formula & space group & system & method & remark & result \\
\hline
BaYCuS$_{3}$ & Cmcm, No. 63 & - & a photodiode's simulation (drift-diffusion, with HSE06's gap and AMSET on r2SCAN's bands) & - & photodiode bandwidth 1.61 GHz; bandwidth-efficiency product 1.61 GHz; saturation current density 131.8 A/cm²; quantum efficiency at 248 nm 100 % \\
CsBi$_{5}$S$_{8}$ & C2/m, No. 12 & - & a photodiode's simulation (drift-diffusion, with HSE06's gap and carriers and r2SCAN+rVV10's spectrum) & - & photodiode bandwidth 1.08 GHz; bandwidth-efficiency product 0.61 GHz; saturation current density 877.0 A/cm²; quantum efficiency at 850 nm 56 % \\
InAl2P3 & Cmc21 & wavelength: 213, thickness: 1200, diameter: 40, bias: 3, gap: HSE06, bands: semilocal & a photodiode's simulation (drift-diffusion, with HSE06's gap and AMSET on r2SCAN's bands) & - & photodiode bandwidth 17.17 GHz; quantum efficiency at 213 nm 100 %; bandwidth-efficiency product 17.17 GHz; saturation current density 1451.6 A/cm² \\
KSbSe$_{2}$ & P$\bar{1}$, No. 2 & - & a photodiode's simulation (drift-diffusion, with HSE06's gap and AMSET on r2SCAN's bands) & for evenly absorbed light, since the calculation absorbs none & photodiode bandwidth 0.06 GHz; saturation current density 23.5 A/cm² \\
Ca$_{2}$VN$_{3}$ & C2/c, No. 15 & - & a photodiode's simulation (drift-diffusion, with HSE06's gap and AMSET on r2SCAN's bands) & - & photodiode bandwidth 0.90 GHz; bandwidth-efficiency product 0.90 GHz; saturation current density 77.0 A/cm²; quantum efficiency at 355 nm 100 % \\
half-Heusler YPdSb & - & wavelength: 580, thickness: 600, diameter: 10, bias: 0.5, gap: HSE06, bands: semilocal, shift: 0.11 & a photodiode's simulation (drift-diffusion from r2SCAN+rVV10 and HSE06, with an input set by hand) & with an input set by hand & photodiode bandwidth 35.18 GHz; quantum efficiency at 580 nm 100 %; bandwidth-efficiency product 35.18 GHz; saturation current density 2099.1 A/cm² \\
SrGa$_{2}$Se$_{4}$ & Cccm, No. 66 & - & a photodiode's simulation (drift-diffusion, with HSE06's gap and AMSET on r2SCAN's bands) & - & photodiode bandwidth 7.28 GHz; bandwidth-efficiency product 7.28 GHz; saturation current density 571.6 A/cm²; quantum efficiency at 213 nm 100 % \\
YInSe$_{3}$ & R3m, No. 160 & - & a photodiode's simulation (drift-diffusion, with HSE06's gap and carriers and r2SCAN+rVV10's spectrum) & - & photodiode bandwidth 8.45 GHz; bandwidth-efficiency product 2.16 GHz; saturation current density 2898.8 A/cm²; quantum efficiency at 850 nm 26 % \\
NaErP2S6 & P-1 & - & a photodiode's simulation (drift-diffusion, with HSE06's gap and AMSET on r2SCAN's bands) & - & photodiode bandwidth 1.56 GHz; bandwidth-efficiency product 1.56 GHz; saturation current density 155.0 A/cm²; quantum efficiency at 213 nm 100 % \\
BiSc$_{3}$S$_{6}$ & P2$_{1}$/m, No. 11 & - & a photodiode's simulation (drift-diffusion, with HSE06's gap and AMSET on r2SCAN's bands) & - & photodiode bandwidth 5.86 GHz; bandwidth-efficiency product 5.85 GHz; saturation current density 3065.9 A/cm² \\
Ba$_{6}$BiP$_{3}$ & Pmn2$_{1}$, No. 31 & wavelength: 355, thickness: 2000, diameter: 50, bias: 3, gap: HSE06, bands: semilocal & a photodiode's simulation (drift-diffusion, with HSE06's gap and AMSET on r2SCAN's bands) & - & photodiode bandwidth 1.75 GHz; quantum efficiency at 355 nm 100 %; bandwidth-efficiency product 1.75 GHz; saturation current density 123.3 A/cm² \\
LaSeI & Pmmn, No. 59 & wavelength: 193, thickness: 2000, diameter: 50, bias: 3, gap: HSE06, bands: semilocal & a photodiode's simulation (drift-diffusion, with HSE06's gap and AMSET on r2SCAN's bands) & - & photodiode bandwidth 0.72 GHz; quantum efficiency at 193 nm 100 %; bandwidth-efficiency product 0.72 GHz; saturation current density 39.3 A/cm² \\
Cd5Se4S & P3m1 & - & a photodiode's simulation (drift-diffusion, with HSE06's gap and carriers and r2SCAN+rVV10's spectrum) & - & photodiode bandwidth 10.79 GHz; bandwidth-efficiency product 1.30 GHz; saturation current density 2677.1 A/cm²; quantum efficiency at 850 nm 12 % \\
InAsSe & C2/m, No. 12 & wavelength: 850, thickness: 600, diameter: 5, bias: 1.2, gap: HSE06, bands: hse06 & a photodiode's simulation (drift-diffusion, with HSE06's gap and carriers and r2SCAN+rVV10's spectrum) & - & photodiode bandwidth 33.40 GHz; quantum efficiency at 850 nm 85 %; bandwidth-efficiency product 28.30 GHz; saturation current density 11525.2 A/cm² \\